Calculated properties

At the r2SCAN+rVV10 level, ordered Mg0.125Cd0.875Te (F-43m) shows a Pugh's ductility index (B/G) of 3.13, a v_l of 3.30 km/s, a v_t of 1.56 km/s, a mean sound speed of 1.76 km/s, a T_D of 161 K and a minimum lattice thermal conductivity of 0.34 W/(m·K).
At the r²SCAN level, the Fe-Pt-Cu compound FePt2Cu (I4/mmm) shows a μ_0M of 0.86 T and a P(E_F) of -30 %.
At the r²SCAN level, Nb2Co3Si (niobium cobalt silicide) (P63/mmc) shows a Nb 4d projected DOS at the Fermi level (states/eV per Nb atom) of 1.16, a Co 3d projected DOS at the Fermi level (states/eV per Co atom) of 0.94 and a Si 3p projected DOS at the Fermi level (states/eV per Si atom) of 0.19.
At the r²SCAN level, Cu4(NH3)(CN2)2 (P63mc) shows an E_above_hull of 180 meV per atom, an atomisation energy per atom of 4.34 eV atom⁻¹ and a mass density of 3.90 g cm⁻³.
At the r²SCAN level, Ta5Cu (C2/m) shows a CIE L* of 82, a CIELAB a* of 1, a CIELAB b* of 5 and a chroma in the CIE L*a*b* colour space of 5.
At the r²SCAN level, SrHfAs2 (R-3m) shows a N(E_F) with SOC of 0.10 per eV per atom.
According to r2SCAN+U, FeAl2P3O12 (P1) has a pressure derivative of the band gap of 18.0 meV/GPa, a computed volume deformation potential of the band gap a_V of -0.20 eV, a volume dependence of the magnetic moment, ∂ln m/∂ln V of 0.01 and a hydrostatic bulk modulus of 11.1 GPa.
At the r2SCAN shifted to the HSE06 gap level, KHgF3 (potassium mercury fluoride) (Pm-3m) shows a long-wavelength limit of the optical refractive index n_∞ of 1.58, a high-frequency relative permittivity of 2.50, a refractive index at 589 nm of 1.61, a lowest photon energy with direct absorption coefficient α_dir ≥ 1 μm⁻¹ of 5.27 eV, a computed onset energy in excess of the band gap E_g of 2.99 eV and a lowest photon energy with direct absorption coefficient α_dir ≥ 10 μm⁻¹ of 5.40 eV.